Computed values

We ran r2SCAN+D3(BJ)-ATM on a 2D sheet of monoclinic ordered WSe1.5Te0.5 (P2/m) (layer number N = 1) and found that its calculated smallest direct gap is 1.544 eV.

When a (010) slab of monoclinic Cu2ZnSiSSe3 (Cm) (slab thickness = 3.8 Å) is calculated with HSE, the calculated smallest direct gap is 3.136 eV.

We ran r2SCAN+rVV10+SOC on a 2D sheet of monoclinic BiAs3S6 (P2_1/m) (layer number N = 1) and found that its calculated smallest direct gap is 1.114 eV.

When a (010) slab of monoclinic ordered Mg0.5Hg0.5S (Cm) (slab thickness = 8.2 Å) is calculated with HSE, the calculated smallest direct gap is 2.755 eV.